Simulation summary

near-interface Ga dangling bond (3 × N back bonds) with SH added, Si3N4 on polar GaN faces, distance from interface 1 0.6 Å, within GaN, (0001) Ga-face in contact with Si3N4 by HISS (remark: one site in one model; a metastable level in HSE06; a lower structure may be missing; a nearby site is lower; a lower state of another sort isn't counted; the same calculation in HSE06 missed its lab check) => E(+1/0) − E_V, with E_V of GaN 1.04 eV